La2Ir2Cu (Immm) | DFT (PBEsol) | phonon-limited resistivity at 300 K 39 μΩ cm
GaAl3 (C2/m) | r2SCAN meta-GGA | phonon-limited resistivity at 300 K 4 μΩ cm
CaHfPt2 (P4/mmm) | DFT (PBEsol) | phonon-limited resistivity at 300 K 14 μΩ cm
tetragonal MgZrAg (P4/nmm) | r2SCAN meta-GGA | phonon-limited resistivity at 300 K 10 μΩ cm
tetragonal Cu₂PSe₄ (I4̄2m) | DFT (PBEsol) | phonon-limited resistivity at 300 K 107 μΩ cm
gold, +3% biaxial strain in the (111) plane, other dimensions held | DFT (PBEsol) | phonon-limited resistivity at 300 K 4 μΩ cm; vs experiment: unstrained Au (Fm-3m): resistivity 2.4 μΩ cm (300 K)
tetragonal ScRh₂Si₂ (I4/mmm), on the lattice of ScCu2Si2 | DFT (PBEsol) | phonon-limited resistivity at 300 K 12 μΩ cm
Zr3AlC2 MAX phase (P63/mmc) | r2SCAN meta-GGA | phonon-limited resistivity at 300 K 33 μΩ cm
hexagonal NbTiSi (P6̄2m) | r2SCAN meta-GGA (remark: doubtful) | phonon-limited resistivity at 300 K 103 μΩ cm
tetragonal Ta₄Al (I4/m) | DFT (PBEsol) | phonon-limited resistivity at 300 K 64 μΩ cm
orthorhombic Ta₃MoSnP₃ (Amm2) | DFT (PBEsol) (remark: doubtful) | phonon-limited resistivity at 300 K 100 μΩ cm
hexagonal TiRu₅ (P6̄2m) | DFT (PBEsol) | phonon-limited resistivity at 300 K 51 μΩ cm
tetragonal TiMoCu (P4/nmm), -0.75% biaxial strain in the (100) plane | DFT (PBEsol) | phonon-limited resistivity at 300 K 12 μΩ cm
Rh2PtAl (P4/mmm) | DFT (PBEsol) | phonon-limited resistivity at 300 K 13 μΩ cm
orthorhombic Ta₂AuZn (Cmm2) | r2SCAN meta-GGA | phonon-limited resistivity at 300 K 27 μΩ cm
tetragonal Rh₂PdGa (I4/mmm) | r2SCAN meta-GGA | phonon-limited resistivity at 300 K 53 μΩ cm
tetragonal TiMoRu (P4/nmm) | DFT (PBEsol) | phonon-limited resistivity at 300 K 22 μΩ cm
hexagonal Ag₂Al (P6̄2m) | r2SCAN meta-GGA | phonon-limited resistivity at 300 K 7 μΩ cm; vs experiment: Ag2Al (P63/mmc): resistivity 29.7 μΩ cm (298 K)
orthorhombic V₂WSi₆ (C222) | DFT (PBEsol) | phonon-limited resistivity at 300 K 40 μΩ cm
ZrTiN2 (Pmma) | r2SCAN meta-GGA | phonon-limited resistivity at 300 K 31 μΩ cm
trigonal TaTi₅C₆ (P3̄m1) | r2SCAN meta-GGA | phonon-limited resistivity at 300 K 20 μΩ cm
hexagonal TaSi₂C₃ (P6₃mc) | DFT (PBEsol) | phonon-limited resistivity at 300 K 98 μΩ cm
hexagonal V₄B₂SnGe (P6̄m2) | DFT (PBEsol) | phonon-limited resistivity at 300 K 29 μΩ cm
orthorhombic MoNbAl₆ (Cmmm) | DFT (PBEsol) | phonon-limited resistivity at 300 K 83 μΩ cm
orthorhombic ZrTi₂Si₆ (C222) | r2SCAN meta-GGA | phonon-limited resistivity at 300 K 18 μΩ cm
tetragonal ScHfZnCd (P4mm) | DFT (PBEsol) | phonon-limited resistivity at 300 K 48 μΩ cm
orthorhombic TiMo₇ (Cmmm) | DFT (PBEsol) | phonon-limited resistivity at 300 K 6 μΩ cm
trigonal Pt₂CuAl₆ (P3̄m1) | r2SCAN meta-GGA | phonon-limited resistivity at 300 K 8 μΩ cm
Ta2Se (P4/nmm) | r2SCAN meta-GGA (remark: doubtful) | phonon-limited resistivity at 300 K 172 μΩ cm
cubic hafnium monosilicide (Fm3̄m) | DFT (PBEsol) | phonon-limited resistivity at 300 K 37 μΩ cm
V4SnB2Se (P-6m2), on the lattice of V4SnC2Se | DFT (PBEsol) | phonon-limited resistivity at 300 K 26 μΩ cm
cubic MgTi₂Ir (Fm3̄m) | DFT (PBEsol) | phonon-limited resistivity at 300 K 91 μΩ cm